DFT results

Q: What does AMSET without the carriers' screening of phonons (r²SCAN's bands fitted to HSE06's, with spin-orbit coupling) give for orthorhombic TlCuHfS3 [Pnma, #62]?
A: The μ_e (AMSET, 900 K) is 2 cm2/V·s, the maximum n-type power factor at 900 K (AMSET) is 6.2 μW/(cm K²), the Seebeck coefficient calculated with AMSET at 900 K and an electron concentration of 10¹⁹ cm⁻³ is -519 μV/K, the peak n-type ZT at 900 K with an assumed lattice thermal conductivity is 0.44, the AMSET electron mobility along the second-best axis at 900 K is 0.0 cm2/V·s and the Fröhlich scattering rate for electrons in the pristine material at 900 K is 688.1 per ps.

Q: What does AMSET, without screening, in r²SCAN with spin-orbit coupling give for 2H-WTe2 [P6_3/mmc, #194] (temperature: 900, carriers: electrons, doping: 19)?
A: The μ_e (AMSET, 900 K) is 101 cm2/V·s, the Seebeck coefficient calculated with AMSET at 900 K and an electron concentration of 10¹⁹ cm⁻³ is -538 μV/K and the maximum n-type power factor at 900 K (AMSET) is 108.4 μW/(cm K²).

Q: What does AMSET without the carriers' screening of phonons (r²SCAN's bands fitted to HSE06's, with spin-orbit coupling) give for wulfenite (PbMoO4) [I4_1/a, #88] (temperature: 900, bands: hse06, carriers: electrons, doping: 19)?
A: The μ_e (AMSET, 900 K) is 1 cm2/V·s, the AMSET electron mobility along the second-best axis at 900 K is 2 cm2/V·s, the relative contribution of polar optical phonons to electron scattering in the pure crystal at 900 K is 100 %, the Fröhlich scattering rate for electrons in the pristine material at 900 K is 967.6 per ps, the μ_n from AMSET at 900 K and 10¹⁹ electrons/cm³ is 1 cm2/V·s and the σ (AMSET, n_e = 10¹⁹ cm⁻³, T = 900 K) is 2 S/cm.

Q: What does AMSET without the carriers' screening of phonons (r²SCAN's bands fitted to HSE06's, with spin-orbit coupling) give for Ag3NbSe4 [P-43m] (temperature: 900, bands: hse06, carriers: electrons, doping: 19)?
A: The μ_e (AMSET, 900 K) is 6 cm2/V·s, the AMSET electron mobility along the second-best axis at 900 K is 6 cm2/V·s, the relative contribution of polar optical phonons to electron scattering in the pure crystal at 900 K is 64 %, the Fröhlich scattering rate for electrons in the pristine material at 900 K is 104.5 per ps, the μ_n from AMSET at 900 K and 10¹⁹ electrons/cm³ is 4 cm2/V·s and the σ (AMSET, n_e = 10¹⁹ cm⁻³, T = 900 K) is 7 S/cm.

Task: estimate the AMSET without the carriers' screening of phonons (r²SCAN's bands fitted to HSE06's, with spin-orbit coupling) result for orthorhombic Sc2SeS2 [Immm, #71].
Answer: μ_e (AMSET, 900 K) 8 cm2/V·s, maximum n-type power factor at 900 K (AMSET) 18.8 μW/(cm K²), Seebeck coefficient calculated with AMSET at 900 K and an electron concentration of 10¹⁹ cm⁻³ -465 μV/K, peak n-type ZT at 900 K with an assumed lattice thermal conductivity 0.80, AMSET electron mobility along the second-best axis at 900 K 6 cm2/V·s and Fröhlich scattering rate for electrons in the pristine material at 900 K 307.6 per ps

Q: What does AMSET without the carriers' screening of phonons (r²SCAN's bands fitted to HSE06's, with spin-orbit coupling) give for monoclinic MoO3 [Pc, #7] (temperature: 900, bands: hse06, carriers: electrons, doping: 19)?
A: The μ_e (AMSET, 900 K) is 2 cm2/V·s, the AMSET electron mobility along the second-best axis at 900 K is 2 cm2/V·s, the relative contribution of polar optical phonons to electron scattering in the pure crystal at 900 K is 65 %, the Fröhlich scattering rate for electrons in the pristine material at 900 K is 524.4 per ps, the μ_n from AMSET at 900 K and 10¹⁹ electrons/cm³ is 2 cm2/V·s and the σ (AMSET, n_e = 10¹⁹ cm⁻³, T = 900 K) is 2 S/cm.

Task: estimate the AMSET without the carriers' screening of phonons (r²SCAN's bands fitted to HSE06's, with spin-orbit coupling) result for trigonal CsCu3O2 [P-3m1, #164] (temperature: 900, bands: hse06, carriers: electrons, doping: 19).
Answer: μ_e (AMSET, 900 K) 2 cm2/V·s, AMSET electron mobility along the second-best axis at 900 K 2 cm2/V·s, relative contribution of polar optical phonons to electron scattering in the pure crystal at 900 K 98 %, Fröhlich scattering rate for electrons in the pristine material at 900 K 809.5 per ps, μ_n from AMSET at 900 K and 10¹⁹ electrons/cm³ 2 cm2/V·s and σ (AMSET, n_e = 10¹⁹ cm⁻³, T = 900 K) 3 S/cm

Task: estimate the AMSET without the carriers' screening of phonons (r²SCAN's bands fitted to HSE06's, with spin-orbit coupling) result for ScSiTe3 [R-3] (temperature: 900, bands: hse06, carriers: electrons, doping: 19).
Answer: μ_e (AMSET, 900 K) 15 cm2/V·s, AMSET electron mobility along the second-best axis at 900 K 23 cm2/V·s, relative contribution of polar optical phonons to electron scattering in the pure crystal at 900 K 96 %, Fröhlich scattering rate for electrons in the pristine material at 900 K 137.0 per ps, μ_n from AMSET at 900 K and 10¹⁹ electrons/cm³ 13 cm2/V·s and σ (AMSET, n_e = 10¹⁹ cm⁻³, T = 900 K) 21 S/cm

Task: estimate the AMSET without the carriers' screening of phonons (r²SCAN's bands fitted to HSE06's, with spin-orbit coupling) result for monoclinic AgCu2Sc3Se6 [C2/m, #12].
Answer: μ_e (AMSET, 900 K) 5 cm2/V·s, maximum n-type power factor at 900 K (AMSET) 17.6 μW/(cm K²), Seebeck coefficient calculated with AMSET at 900 K and an electron concentration of 10¹⁹ cm⁻³ -539 μV/K, peak n-type ZT at 900 K with an assumed lattice thermal conductivity 0.96, AMSET electron mobility along the second-best axis at 900 K 5 cm2/V·s and Fröhlich scattering rate for electrons in the pristine material at 900 K 302.6 per ps

Q: What does AMSET without the carriers' screening of phonons (r²SCAN's bands fitted to HSE06's, with spin-orbit coupling) give for orthorhombic Ba2ZrTe2Se2 [Pbam, #55] (temperature: 900, bands: hse06, carriers: electrons, doping: 19)?
A: The μ_e (AMSET, 900 K) is 4 cm2/V·s, the AMSET electron mobility along the second-best axis at 900 K is 1 cm2/V·s, the relative contribution of polar optical phonons to electron scattering in the pure crystal at 900 K is 97 %, the Fröhlich scattering rate for electrons in the pristine material at 900 K is 631.4 per ps, the μ_n from AMSET at 900 K and 10¹⁹ electrons/cm³ is 4 cm2/V·s and the σ (AMSET, n_e = 10¹⁹ cm⁻³, T = 900 K) is 7 S/cm.

Task: estimate the AMSET without the carriers' screening of phonons (r²SCAN's bands fitted to HSE06's, with spin-orbit coupling) result for monoclinic Pd3TeO6 [C2/m, #12] (temperature: 900, bands: hse06, carriers: electrons, doping: 19).
Answer: μ_e (AMSET, 900 K) 7 cm2/V·s, AMSET electron mobility along the second-best axis at 900 K 6 cm2/V·s, relative contribution of polar optical phonons to electron scattering in the pure crystal at 900 K 78 %, Fröhlich scattering rate for electrons in the pristine material at 900 K 178.7 per ps, μ_n from AMSET at 900 K and 10¹⁹ electrons/cm³ 7 cm2/V·s and σ (AMSET, n_e = 10¹⁹ cm⁻³, T = 900 K) 11 S/cm